At the transition-state theory on HSE06-D3(BJ)//r2SCAN+rVV10 level, the reaction O-H* + HfCp(NMe2)3 → O-Hf(C5H5)(NMe2)2* + HNMe2 (HfCp(NMe2)3 = (cyclopentadienyl)tris(dimethylamido)hafnium) at a full inhibitor layer of ethanethiol (bound by EtSH + OH* → C2H5S* + H2O; 3.3 per nm²) on amorphous HfO2 surface bearing 6.7 OH groups per nm² (1.19 nm² cell, gas at 10 Pa) (remark: not checked against measurements; a surface atom is drawn up, over an unknown barrier; an unconfirmed saddle; one patch of a glass that a learned potential made; with estimated vibrations) shows a log10 of the net rate per site in s⁻¹, ignoring competing reactions (150 °C) of -1.9, a log10 of the net rate per site in s⁻¹, ignoring competing reactions (250 °C) of -2.4 and a log10 of the net rate per site in s⁻¹, ignoring competing reactions (350 °C) of -2.7. At the scalar-relativistic Hartree-Fock level, an isolated pair of neutral Cl and Co atoms (lowest electronic state found, relative to the separate atoms) (remark: not checked against measurements) shows an interaction energy (0.2 Å apart) of 8750.3 eV, an interaction energy (0.25 Å apart) of 5474.2 eV, an interaction energy (0.3 Å apart) of 3577.4 eV, an interaction energy (0.35 Å apart) of 2407.4 eV, an interaction energy (0.4 Å apart) of 1666.9 eV and an interaction energy (0.45 Å apart) of 1195.1 eV. At the ωB97M-V/SMD//B3LYP-D4 with no outer waters level, the formation of [Al(C5H8NO4)(OH)(H2O)4]⁺ and H2O from [Al(H2O)6]³⁺ and C5H7NO4²⁻ in aqueous solution (ligand, in any protonation state: L-glutamate) (remark: this method missed its lab check; the method's mean absolute error on like measurements is 8.1 log units) shows a log10 of the binding constant at 25 °C of 26.9 and a standard Gibbs energy of reaction at 25 °C of -153.6 kJ/mol. According to DFT-r2SCAN, an O atom (neighbours Ga at 1.91 Å (which has 5 O), In at 2.04 Å (5 O), In at 2.19 Å (6 O); 3.23 Å from the defect) at an O vacancy holding one H (charge -1; as H on metal; the missing O was bonded to 3 In; nearest metals In at 2.1 Å, In at 2.1 Å, In at 2.2 Å, Ga at 3.3 Å and In at 3.3 Å) in a-InGaZnO (In:Ga:Zn = 2:1:2) (remark: such values missed their lab check; a learned potential made the glass; metals trap two of the electrons, and in HSE06 such forms are almost never as stable as charge +1) has a quadrupole coupling C_Q of ¹⁷O of 4.87 MHz and a field-gradient asymmetry η of 0.82. According to DFT (LDA), polar orthorhombic ZrO2 whose cation sites are 6.25% Y and 3.12% Ce, with 1.56% of the O sites vacant to compensate (stress-free, one quasi-random Zr29Y2CeO63 cell, uniform polarization reversal with the polar and spacer layers swapping roles) (remark: not checked against measurements) has a switching barrier of 29.2 meV per formula unit, an energy of the reversed state relative to the start, with the dopants left in place of 21.8 meV per formula unit and a spontaneous polarization (half the charge switched along c) of 46.9 μC/cm². At the DFT-HSE06 level, one H sitting in an O vacancy of amorphous In-Ga oxide having In:Ga = 1:1 (mean over sites) (remark: a learned potential made the glass; not checked against measurements; the RPA puts such levels lower in energy; some of its traps are shallow in r2SCAN, and may ionise in a larger cell) shows a transition level below conduction band (+1/-1) of -0.73 eV and a transition level below conduction band (+1/-1, after any downhill hop at each charge) of -0.85 eV. According to HISS, a near-interface Si vacancy in SiO2/Si0.75Ge0.25(001) with the Si0.75Ge0.25 strained to match Si (4.8 Å into the Si0.75Ge0.25 from interface 2, at a site bonded to 1 Ge + 3 Si) (remark: one site in one model; a nearby site is lower; a lower state of another sort isn't counted; the same calculation in HSE06 missed its lab check) has an effective correlation energy U (charge 0) of 0.58 eV. At the DFT-PBEsol level, Pca2₁ HfO2 with 6.25% Ce on the cation sites (clamped to the polar phase's (001) plane at -1% biaxial strain, in its own lowest orientation, one quasi-random Hf30Ce2O64 cell) (remark: not checked against measurements) shows an energy relative to the polar Pca21 film of 0.0 meV per formula unit. At the rev-vdW-DF2//r2SCAN+rVV10 level, the reaction SiH3* → SiH* + H2(g) (elimination from an adsorbed fragment; the group's H leaves with one of its own H atoms) at two bonded surface atoms (Ge-SiH3 and Ge-H) on otherwise H-saturated Ge(110) (1.36 nm² cell) (remark: not checked against measurements) shows a reaction energy (to the separated products) of 1.60 eV, a reaction energy (to the adsorbed products, before desorption) of 1.55 eV and a desorption energy of the gaseous product of 0.05 eV. According to DFT-r2SCAN, WSi2 (space group No. 139) (C11b structure, in compression along [001], other stresses relaxed) has a transverse strain (perpendicular to the load and to [100], at 12% compressive strain) of 2.5 %, a transverse strain (perpendicular to the load and to [100], at 14% compressive strain) of 3.3 % and a transverse strain (perpendicular to the load and to [100], at 16% compressive strain) of 4.5 %. According to LAK on r2SCAN geometries, a Ga atom (bonded to 4 O at 1.81 to 1.87 Å) in amorphous In-Ga-Zn oxide (In:Ga:Zn = 2:1:1) (defect-free, quenched sample 6) (remark: such values missed their lab check; a learned potential made the glass; the sign means little, as η is near 1) has a quadrupole coupling C_Q of ⁷¹Ga of -12.3 MHz. According to LAK on r2SCAN geometries, an In atom (bonded to 4 O at 1.98 to 2.12 Å) in amorphous InGaZnO4 of low density (4.75 g/cm³) (defect-free, quenched sample 4) (remark: such values missed their lab check, which had only other elements; a learned potential made the glass) has a quadrupole coupling C_Q of ¹¹⁵In of -319 MHz. At the DFT-HSE06 level, Mg on Zn's site next to a vacancy of Zn in wurtzite ZnO (space group P63mc) (charge -1, spin 1/2, about Cs symmetry, nucleus: Zn with 4 O at 1.92 to 2.01 Å, 2.01 Å from the atom with the most spin) (remark: the isotropic part lacks core polarization) shows a principal ⁶⁷Zn hyperfine value (smallest in size) of -13.1 MHz, a principal ⁶⁷Zn hyperfine value (middle in size) of -19.1 MHz and a principal ⁶⁷Zn hyperfine value (largest in size) of -20.2 MHz. According to one-shot HSE06 on r2SCAN+rVV10 orbitals and geometries, a free-standing (100) film of 6 cation layers cut from polar orthorhombic (Pca21) ZrO2 (polar axis c, 1×2 cell, bare) (remark: not checked against measurements; the k-mesh can miss a band edge) has an ionisation energy (mean of both faces) of 8.34 eV, an electron affinity (mean of both faces) of 3.12 eV and a computed band gap (counting any surface states) of 5.21 eV. At the binary-encounter-Bethe (BEB) theory on Hartree-Fock orbitals with an ωB97M-V threshold level, gaseous Ni(PMe3) (name: (trimethylphosphine)nickel) (remark: not checked against measurements; its ionization threshold is unsure; Hartree-Fock's electronic state may differ from DFT's; a ground state's spin is unsure) shows a peak total electron-impact ionization cross section of 15.0 Å² and an electron energy at the peak of the ionization cross section of 80 eV. At the DD-r2SCAN level, a tantalum interstitial defect in 4H-SiC (net spin 0 μB at charge +1 and 1 μB at charge 0) shows a transition level above valence band (+1/0) of 2.50 eV and a transition level below conduction band (+1/0) of 1.00 eV. At the PBE0-D3(BJ)//ωB97X-D3(BJ) level, the gas-phase dissociative ionization e⁻ + GeCl4(NHMe2) → GeCl3(NHMe2) + Cl⁺ + 2 e⁻ (remark: not checked against measurements) shows a thermochemical threshold energy at 0 K of 16.17 eV. At the ωB97M-V//ωB97X-D3(BJ) level, the gas-phase dissociation SnF(NH2)2⁻ → SnF(NH2)⁻ + NH2 (remark: not checked against measurements) shows a dissociation energy at 0 K of 3.16 eV. At the DFT-PBEsol level, (In + Cl)-doped rutile TiO2 (8-f.u. cell, 2 Ti replaced with In, 2 O replaced with Cl) (lowest arrangement found, stress-free, space group Imma, the ideal rutile cell's axes a ≤ b) (remark: not checked against measurements) shows a lattice constant a of 4.844 Å, a lattice constant b of 4.844 Å, a lattice constant c of 3.102 Å, a volume per formula unit of 36.13 Å³ and a largest deviation of a cell angle from 90° of 6.8 degrees. At the binary-encounter-Bethe (BEB) theory on Hartree-Fock orbitals with an ωB97M-V threshold level, gaseous BCl2(OtBu) (name: (tert-butoxy)dichloroborane) (remark: not checked against measurements) shows a peak total electron-impact ionization cross section of 18.7 Å² and an electron energy at the peak of the ionization cross section of 78 eV. At the DFT-PBEsol level, the band of the O-H stretch of OH bonded to Hf (the 2nd highest in wavenumber of 3 such; one mode per cell) at the reacting site before the step Hf-O-H* + SiCl4 → Hf-O-SiCl3* + HCl (earlier: HfCl4 binds at O-H and loses Cl as HCl, then H2O replaces the grafted group's Cl with OH, releasing HCl (three times)) on α-cristobalite SiO2(101) slab bearing 4.9 single silanols (≡Si-OH) per square nanometer of surface (1.6 nm² cell) (remark: not checked against measurements) shows an infrared intensity (per cell, field normal to the surface) of 0.8 km/mol. At the PBE0-D3(BJ)//ωB97X-D3(BJ) level, the gas-phase dissociative electron attachment e⁻ + Si2H5(NiPr2) → SiH3SiH2N(CH(CH3)2)CHCH3 + CH3⁻ (parent molecule: (diisopropylamino)disilane) (remark: not checked against measurements) shows a thermochemical threshold energy at 0 K of 3.32 eV. At the rev-vdW-DF2 level, the reaction Ru(MeCp)2* → Ru(MeCp)* + (MeCp)* on Ru(0001) (remark: the saddle is mainly another motion than the bond's breaking) shows a Ru-C distance in the transition state (breaking bond) of 2.23 Å, a magnitude of the transition state's imaginary frequency (rigid slab) of 30 cm-1, a net Bader charge on the adsorbate in the transition state of -0.12 e and a zero-point correction to the forward barrier of -0.10 eV. At the ωB97X-D3(BJ) level, the gas-phase ligand exchange Rh(CH2CHCH2)3 + SiH(CH3)3 → RhH(CH2CHCH2)2 + Si(CH2CHCH2)(CH3)3 shows a Rh-H distance (new bond in the first product) of 1.52 Å, a Rh-H Mayer bond order (new bond in the first product) of 0.86, a Hirshfeld charge on the Rh in the first product of 0.29 e, a Si-C distance (new bond in the second product) of 1.89 Å, a Si-C Mayer bond order (new bond in the second product) of 1.03 and a Hirshfeld charge on the Si in the second product of 0.39 e. According to rev-vdW-DF2, Ag substituting for one Si atom at a depth of 4.2 Å in Si-terminated RhSi(011) (MnP structure) (axes b < a < c) (remark: this method missed its lab check on pure metals) has a substitution energy (Ag taken from solid Ag, Si returned to solid Si) of 3.42 eV. At the ωB97M-V//ωB97X-D3(BJ) level, gaseous AsOBr (name: bromooxoarsenic) shows a As 4p share of the extra electron's orbital in the relaxed anion of 68 %, a O 2p share of the extra electron's orbital in the relaxed anion of 24 %, a Br 4p share of the extra electron's orbital in the relaxed anion of 5 % and a root-mean-square radius of the extra electron's orbital in the relaxed anion of 1.8 Å. At the optB88-vdW//rev-vdW-DF2 level, the reaction Ir(acac)3* → Ir(CH3C(O)CC(CH3)O)(acac)2* + H* on Ir(111) precovered with 5.0 O per nm² (1.61 nm² cell, acac: acetylacetonate) (remark: the same calculation in rev-vdW-DF2 missed its lab check on clean surfaces' barriers; any barrier to entering the layer is left out) shows an energy of the transition state relative to the gas-phase reactant of -0.94 eV. According to scalar-relativistic LDA, the beryllium–iridium neutral-atom pair in isolation (lowest electronic state found, head-on collision, by centre-of-mass energy) (remark: not checked against measurements; lacks spin-orbit coupling, which matters here) has a distance of closest approach (at 1 eV) of 1.388 Å, a distance of closest approach (at 3 eV) of 1.332 Å, a distance of closest approach (at 10 eV) of 1.203 Å, a distance of closest approach (at 30 eV) of 1.009 Å and a distance of closest approach (at 100 eV) of 0.784 Å. According to DFT-r2SCAN, O_i diffusion in TiSi2 (space group No. 70) (at the highest saddle for diffusion in three dimensions, O next to 3 Si and 1 Ti) (remark: rough, from a coarse k-mesh) has a relaxation volume of 9.5 Å³. According to DFT-r2SCAN, a (010)-oriented HfSi2 surface (space group No. 63) (C49 structure, axes c < a < b, 21.9 Å slab, relaxed in the 1×1 cell, cut between atomic planes 1.55 Å apart, with Si outermost on both sides) has a work function of 4.18 eV. According to optB88-vdW//rev-vdW-DF2, BHOH(ads) → BH(ads) + OH(ads) on Mo(110) (remark: not checked against measurements) has a reaction energy (each species adsorbed separately) of -0.12 eV. According to LAK on r2SCAN geometries, an O atom (bonded to 2 In and 1 Ga at 1.93 to 2.18 Å) in amorphous ternary oxide containing indium and gallium in a mole ratio of 3 to 1 (defect-free, quenched sample 4) (remark: such values missed their lab check; a learned potential made the glass) has a quadrupole coupling C_Q of ¹⁷O of 3.41 MHz.